DFT results

| Formula | Space group | Case | Theory | Remark | Result |
|---|---|---|---|---|---|
| ZrTeS4 | P2/m | - | HSE06+D3 | - | average spacing between neighboring layers 5.970 Å |
| tetragonal Zn2TiO4 | - | substitutional silicon impurity at the zinc site (6-fold site), substitution level 1/8 | PBEsol | - | net spin magnetic moment per cell 1.996 μ_B; maximum site-projected spin moment 0.520 μ_B |
| InTe | - | neutral missing tellurium atom in a sheet, 36-site supercell | HSE06 | doubtful | electron affinity 4.53 eV |
| RbCuO2 | C2/c | Ba substituting for Rb, 1 in 8 | PBEsol | doubtful: the moment doesn't fit the electron count, so bands are partly filled on this k-mesh | net spin magnetic moment per cell 0.875 μ_B; maximum site-projected spin moment 0.158 μ_B |
| CdHg3Te4 | I-42m | neutral Cd vacancy, 32-atom cell, from the pure elements | MS1 | doubtful: it includes the strain energy of another functional's geometry | formation enthalpy 2.14 eV |
| NdCuSi | P6_3/mmc | - | r2SCAN | - | magnetic moment per atom 1.03 μB per atom |
| Sc2CSe | R3m | - | PBEsol | - | volume per atom 20.5 Å³ per atom |
| Ca2RuH6 | Fm-3m | (111) slab, t_film = 12.3 Å | LDA | - | ionization energy 4.08 eV |
| Ti2Nb2CN3 | P4mm | - | r2SCAN | - | density of states within about 0.2 eV of the Fermi energy 0.406 states/eV per atom |
| Ge3Si6C | R3m | (11-20) slab, t_film = 3.7 Å | PBEsol | - | computed direct band gap 0.665 eV |
| Ca3Bi3As2PSeS2 | P1 | - | r2SCAN | - | v_t (polycrystal) 2.434 km/s; Debye temperature from elastic wave velocities 271.2 K |
| U2Ni2Sn | P4/mbm | (100) slab, t_film = 10.0 Å | BEEF-vdW | doubtful | E_vac − E_F 3.67 eV |
| TiTa2Mo6 | P-31m | - | r2SCAN | - | density of states within about 0.2 eV of the Fermi energy 0.666 states/eV per atom |
| Ru3NiAl6 | Amm2 | (010) surface, 6.5 Å film | LDA | doubtful: it includes the strain energy of another functional's geometry | surface energy 2.21 J m⁻² |
| TiPt2CuAl2 | P2/m | (110) slab, t_film = 11.3 Å | HSEsol | - | density of states within about 0.2 eV of the Fermi energy 0.329 states/eV per atom |
| Au2Ag7InSn2 | Amm2 | - | vdW-DF | - | density of states within about 0.4 eV of the Fermi energy 0.295 states/eV per atom |
| Mg5S3Te2 | Immm | - | r2SCAN | doubtful | electron band mass 0.29 m_e |
| LaAg2SnGe | I4mm | - | MS-B86bl | - | density of states within about 0.2 eV of the Fermi energy 0.239 states/eV per atom |
| Au3Cu | Pm-3m | substitutional yttrium impurity at the gold site, substitution level 1/24 | r2SCAN | - | density of states within about 0.4 eV of the Fermi energy 0.308 states/eV per atom |
| Sr2IrGe | Amm2 | - | r2SCAN | - | volume per atom 28.1 Å³ per atom |
| CaMnCl4 | P2/m | - | BEEF-vdW | - | maximum site-projected spin moment 4.492 μ_B |
| K2SrCd2O4 | C2/m | - | MACE-MPA-0 (machine-learned potential) | without LO-TO splitting | maximum zone-center phonon frequency (no LO-TO splitting) 444 cm-1 |
| ZrTi3C2 | P-3m1 | P substituting for C (next to 6 Ti), 1 in 12 | PBEsol | - | ΔE_sub -0.11 eV |
| Ag2AuVS4 | I-42m | (100) surface, 13.8 Å film | HSEsol+SOC | doubtful: this k-mesh is coarse for a metal | electron affinity 5.61 eV |
| BaPtPdIn2 | P4/nmm | neutral Ba interstitial, 30-atom cell | r2SCAN+SOC | - | density of states within about 0.4 eV of the Fermi energy 0.495 states/eV per atom |
| Ni2AuGa | Pmma | (001) slab, t_film = 12.3 Å | HSEsol | - | E_vac − E_F 4.95 eV |
| Au12CuIn3 | Amm2 | neutral missing gold atom (site 1 of 7), relative to the pure elements, supercell of 32 atoms | r2SCAN+D3(BJ)-ATM | - | formation enthalpy 0.53 eV |
| NbZrTi2As2 | Cmcm | - | PET-MAD-S 1.6 (machine-learned potential) | - | Debye temperature from elastic wave velocities 383.2 K |
| ordered GaTe0.25S0.75 | P3m1 | neutral antisite tellurium on the sulfur sublattice (site 1 of 3), relative to the pure elements, supercell of 32 atoms | r2SCAN+D3(BJ) | - | formation enthalpy 0.93 eV |
| CaPb2SnTe2S2 | P2/m | - | PBEsol | - | incompressibility 50 GPa |
| Sr2CaCu2 | P4/mbm | neutral Sr-on-Ca antisite, 30-atom cell | HSE06 | - | density of states within about 0.4 eV of the Fermi energy 0.535 states/eV per atom |
| LiCuAl2Se4 | I-4 | substitutional zinc impurity at the lithium site, substitution level 1/8 | HSE06 | doubtful | ΔE_sub 3.05 eV |